Formula & Symmetry & Method & Computed Eg^dir (with SOC) [eV] & experiment \\
\hline
RbBiCdSe3 & P21/m & r²SCAN+rVV10 & 1.48 & - \\
tin tungstate & P21/c & r²SCAN & 2.43 & SnWO4 (β, P213): band gap 2.7 eV (approximate) \\